Compound & Symmetry & observed & Method & Result \\
\hline
orthorhombic Pb$_2$InO$_3$Br & No. 17 & - & r²SCAN+rVV10 & density 8.21 g/cm³; energy above competing phases 80 meV/atom; cohesive energy 4.11 eV/atom \\
orthorhombic Ba$_2$CaBi$_2$ intermetallic & No. 36 & - & r²SCAN+rVV10 & density 5.61 g/cm³; energy above competing phases 1 meV/atom; cohesive energy 3.51 eV/atom \\
Tl2PoSe4 & I-42d & - & r²SCAN+rVV10 & density 7.32 g/cm³; cohesive energy 2.79 eV/atom \\
tetragonal hafnium copper germanide (HfCuGe) & No. 139 & - & DFT (r2SCAN) & density 10.96 g/cm³; energy above competing phases -64 meV/atom; cohesive energy 5.26 eV/atom; states at Fermi level 0.24 per eV per atom \\
NaAcRe2O6 & Cmcm & - & DFT (r2SCAN) & density 9.56 g/cm³; energy above competing phases 114 meV/atom; cohesive energy 5.86 eV/atom \\
TaZn & Fd-3m & - & DFT (r2SCAN) & density 13.10 g/cm³; energy above competing phases 112 meV/atom; cohesive energy 4.75 eV/atom; states at Fermi level 0.46 per eV per atom \\
rhombohedral Tl$_2$Hf(BO$_3$)$_2$ & No. 166 & - & r²SCAN+rVV10 & density 7.67 g/cm³; energy above competing phases -6 meV/atom; cohesive energy 6.24 eV/atom \\
tetragonal holmium vanadium ruthenium germanide (HoV$_2$Ru$_4$Ge$_2$) & No. 123 & - & DFT-PBE & density 9.43 g/cm³; energy above competing phases -32 meV/atom; states at Fermi level 0.52 per eV per atom \\
tetragonal platinum silicide (Pt$_{12}$Si$_5$) & No. 87 & density 16.11 g/cm³ (β, Ni12P5 type) & DFT (r2SCAN) & density 16.42 g/cm³; energy above competing phases 97 meV/atom; cohesive energy 5.96 eV/atom; states at Fermi level 0.36 per eV per atom \\
trigonal TlAl$_2$AsO$_6$ & No. 149 & - & DFT (r2SCAN) & density 5.14 g/cm³; energy above competing phases 71 meV/atom; cohesive energy 5.14 eV/atom \\
cubic Co$_2$ZrAl intermetallic & No. 225 & - & DFT (r2SCAN) & density 6.98 g/cm³; energy above competing phases -87 meV/atom; cohesive energy 5.20 eV/atom; states at Fermi level 0.24 per eV per atom \\
monoclinic barium cobalt fluoride (BaCoF$_5$) & No. 12 & - & r²SCAN+U & density 5.03 g/cm³ \\
cubic CsK$_2$Bi intermetallic & No. 225 & - & DFT-PBE & density 3.93 g/cm³; energy above competing phases 3 meV/atom; cohesive energy 1.62 eV/atom \\
tetragonal Ba$_2$Cu$_2$CoO$_2$S$_2$ & No. 139 & - & DFT (r2SCAN) & density 5.95 g/cm³; energy above competing phases 90 meV/atom; cohesive energy 4.67 eV/atom \\
orthorhombic rubidium magnesium vanadium chloride (Rb$_2$MgVCl$_6$) & No. 51 & - & DFT (r2SCAN) & density 2.90 g/cm³; energy above competing phases 2 meV/atom; cohesive energy 3.68 eV/atom \\
orthorhombic Zr$_4$TiBi$_3$ intermetallic & No. 63 & - & DFT-PBE & density 9.20 g/cm³; energy above competing phases 72 meV/atom; cohesive energy 4.97 eV/atom; states at Fermi level 0.79 per eV per atom \\
triclinic hafnium tantalum oxide (Hf$_4$Ta$_2$O$_{13}$) & No. 2 & - & DFT-PBE & density 9.72 g/cm³; energy above competing phases 90 meV/atom; cohesive energy 7.48 eV/atom \\
cubic BaEuCd$_2$ intermetallic & No. 225 & - & DFT-PBE & density 6.16 g/cm³; energy above competing phases 34 meV/atom; cohesive energy 1.65 eV/atom; states at Fermi level 0.80 per eV per atom \\
hexagonal V$_3$Cr$_3$BP$_2$ & No. 189 & - & DFT (r2SCAN) & density 6.35 g/cm³; energy above competing phases 38 meV/atom; cohesive energy 4.78 eV/atom; states at Fermi level 0.33 per eV per atom \\
rhombohedral lanthanum nickel telluride (La$_9$Ni$_2$Te$_8$) & No. 166 & - & DFT (r2SCAN) & density 6.56 g/cm³; energy above competing phases 23 meV/atom; cohesive energy 4.87 eV/atom; states at Fermi level 0.65 per eV per atom \\
F$_3$NiO$_2$P & Cc & - & r²SCAN+U+rVV10 & density 3.20 g/cm³ \\
monoclinic strontium nickel cobalt oxide (Sr$_3$NiCoO$_5$) & No. 15 & - & r²SCAN+U & density 5.50 g/cm³; energy above competing phases 41 meV/atom \\
orthorhombic K$_2$O$_3$(ClO$_4$) & No. 63 & - & DFT (r2SCAN) & density 2.47 g/cm³; energy above competing phases 63 meV/atom; cohesive energy 2.97 eV/atom \\
trigonal barium strontium iron oxide (BaSrFe$_4$O$_8$) & No. 162 & - & DFT (r2SCAN) & density 4.65 g/cm³; energy above competing phases -32 meV/atom; cohesive energy 5.41 eV/atom \\
orthorhombic MnCuAsS & No. 63 & - & DFT (r2SCAN) & density 4.81 g/cm³; energy above competing phases 204 meV/atom; cohesive energy 3.59 eV/atom \\
rhombohedral potassium erbium oxide (KErO$_2$) & No. 166 & density 6.25 g/cm³ (α-NaFeO2 type, X-ray density) & DFT (r2SCAN) & density 6.37 g/cm³; energy above competing phases -156 meV/atom \\
monoclinic YWO$_4$Cl & No. 12 & - & DFT (r2SCAN) & density 5.06 g/cm³; energy above competing phases -31 meV/atom; cohesive energy 6.35 eV/atom \\
orthorhombic Be$_3$B$_2$O$_3$N$_2$ & No. 36 & - & DFT-PBE & density 3.16 g/cm³; energy above competing phases 101 meV/atom; cohesive energy 6.40 eV/atom \\
monoclinic LiCaC$_2$N & No. 8 & - & DFT-PBEsol & density 2.31 g/cm³ \\
tetragonal titanium aluminum silicide (TiAlSi$_2$) & No. 139 & - & DFT-PBE & density 3.78 g/cm³; energy above competing phases 172 meV/atom; cohesive energy 4.71 eV/atom; states at Fermi level 0.40 per eV per atom \\
orthorhombic sodium sulfide (Na$_2$S) & No. 62 & Na2S (Fm-3m): cohesive energy 2.94 eV per atom (heats of formation); Na2S (cubic, Fm-3m): density 1.856 g/cm³ (287 K) & r²SCAN+rVV10 & density 2.07 g/cm³; energy above competing phases 29 meV/atom; cohesive energy 3.02 eV/atom \\
tetragonal HfZn$_3$Ga$_2$ intermetallic & No. 123 & - & DFT (r2SCAN) & density 9.10 g/cm³; energy above competing phases 13 meV/atom; cohesive energy 3.01 eV/atom; states at Fermi level 0.19 per eV per atom \\